Simulation summary

When amorphous indium zinc oxide with an atomic In:Zn ratio of 1:3 (defect-free) is calculated with r2SCAN with semicore states (remark: such values missed their lab check; a learned potential made the glass), the ¹⁷O NMR quadrupolar coupling C_Q (mean absolute value, averaged over 7 melt-quench models) is 2.43 MHz, the mean absolute ¹⁷O quadrupolar coupling constant C_Q (minimum of 7 quenched samples) is 2.32 MHz, the ¹⁷O ⟨abs(C_Q)⟩ (max over 7 quenched cells) is 2.57 MHz, the 1σ configurational spread of the mean ¹⁷O quadrupole coupling magnitude C_Q among 7 quenched configurations is 0.11 MHz, the average absolute ⁶⁷Zn quadrupole coupling constant C_Q over 7 quenched models is 21.2 MHz and the minimum mean magnitude of the ⁶⁷Zn nuclear quadrupole coupling constant C_Q over 7 quenched samples is 19.5 MHz.
When the 84 O atoms in amorphous indium gallium zinc oxide with an atomic ratio of In:Ga:Zn = 1:3:6 (defect-free, quenched sample 6) is calculated with HSE06 on r2SCAN geometries (remark: such values missed their lab check; a learned potential made the glass), the site-averaged absolute value of C_Q for ¹⁷O (all O sites) is 3.71 MHz, the mean absolute ¹⁷O C_Q of the 38 OM3 sites (M = metal) is 4.81 MHz and the mean absolute ¹⁷O C_Q of the 46 OM4 sites (M = metal) is 2.80 MHz.
When the 84 O atoms in amorphous indium zinc oxide with an atomic In:Zn ratio of 1:2 (defect-free, quenched sample 7) is calculated with HSE06 on r2SCAN geometries (remark: such values missed their lab check; a learned potential made the glass), the site-averaged absolute value of C_Q for ¹⁷O (all O sites) is 2.58 MHz, the mean absolute ¹⁷O C_Q of the 7 OM3 sites (M = metal) is 4.36 MHz, the mean absolute ¹⁷O C_Q of the 70 OM4 sites (M = metal) is 2.44 MHz and the mean absolute ¹⁷O C_Q of the 7 OM5 sites (M = metal) is 2.20 MHz.
We ran LAK on r2SCAN geometries on amorphous gallium zinc oxide with an atomic Ga:Zn ratio of 2:1 (defect-free) (remark: such values missed their lab check; a learned potential made the glass) and found that its ¹⁷O NMR quadrupolar coupling C_Q (mean absolute value, averaged over 8 melt-quench models) is 4.46 MHz, its mean absolute ¹⁷O quadrupolar coupling constant C_Q (minimum of 8 quenched samples) is 4.33 MHz, its ¹⁷O ⟨abs(C_Q)⟩ (max over 8 quenched cells) is 4.57 MHz, its 1σ configurational spread of the mean ¹⁷O quadrupole coupling magnitude C_Q among 8 quenched configurations is 0.07 MHz, its average absolute ⁶⁷Zn quadrupole coupling constant C_Q over 8 quenched models is 24.0 MHz and its minimum mean magnitude of the ⁶⁷Zn nuclear quadrupole coupling constant C_Q over 8 quenched samples is 20.0 MHz.
We ran r2SCAN meta-GGA on the 102 O atoms in amorphous indium gallium zinc oxide with an atomic ratio of In:Ga:Zn = 4:1:1 (defect-free, quenched sample 5) (remark: such values missed their lab check; a learned potential made the glass) and found that its site-averaged absolute value of C_Q for ¹⁷O (all O sites) is 3.15 MHz, its mean absolute ¹⁷O C_Q of the 37 OM3 sites (M = metal) is 4.57 MHz, its mean absolute ¹⁷O C_Q of the 61 OM4 sites (M = metal) is 2.39 MHz and its mean absolute ¹⁷O C_Q of the 4 OM5 sites (M = metal) is 1.68 MHz.
When the 96 O atoms in amorphous In-Zn oxide (In:Zn = 2:1) (defect-free, quenched sample 4) is calculated with r2SCAN meta-GGA (remark: such values missed their lab check; a learned potential made the glass), the site-averaged absolute value of C_Q for ¹⁷O (all O sites) is 2.76 MHz, the mean absolute ¹⁷O C_Q of the 24 OM3 sites (M = metal) is 4.32 MHz, the mean absolute ¹⁷O C_Q of the 68 OM4 sites (M = metal) is 2.27 MHz and the mean absolute ¹⁷O C_Q of the 4 OM5 sites (M = metal) is 1.77 MHz.
When the 90 O atoms in amorphous indium zinc oxide with an atomic In:Zn ratio of 1:1 (defect-free, quenched sample 7) is calculated with HSE06 on r2SCAN geometries (remark: such values missed their lab check; a learned potential made the glass), the site-averaged absolute value of C_Q for ¹⁷O (all O sites) is 3.04 MHz, the mean absolute ¹⁷O C_Q of the 21 OM3 sites (M = metal) is 4.79 MHz and the mean absolute ¹⁷O C_Q of the 69 OM4 sites (M = metal) is 2.51 MHz.